Simulation summary

| Compound | System | Method | Remark | Trace of the relaxation volume tensor for q = -2, EF at the VBM [Å³] | Relaxation volume for q = -2, EF at the CBM [Å³] | Biaxial strain coefficient of the formation energy ((001) plane, tensile strain positive) in charge state -2, Fermi energy at the valence-band maximum [meV/%] | Strain derivative of the defect formation energy under uniaxial tension along [100], charge state -2, Fermi level at the VBM [meV/%] |
|---|---|---|---|---|---|---|---|
| ferroelectric orthorhombic HfO2 | La–F defect pair (La_Hf–F_O), in its lowest form at each charge | HSE | not checked against measurements | 16.3 | 13.5 | -202 | -47 |